When SnPtS2Te2 (P3m1) is calculated with rVV10 (remark: doubtful: it relaxed to a cell whose proportions differ from the given one's by over 8%), the elastic constant C33 is 39.40 GPa, the elastic constant C44 is 10.92 GPa and the VRH Poisson's ratio is 0.363.